| formula | method | nearest surface Ta distance from adsorbate Al [Å] | shortest bond from adsorbate Al to surface Al [Å] | nearest surface Al distance from adsorbate N [Å] | nearest surface Al distance from adsorbate F [Å] | Al–N bond length in the adsorbate [Å] | C–N bond length in the adsorbate [Å] |
|---|---|---|---|---|---|---|---|
| Al(N(CH₃)₂)F₂* on Al-terminated Al₃Ta(110) | rev-vdW-DF2 | 2.77 | 2.83 | 2.02 | 1.91 | 1.97 | 1.48 |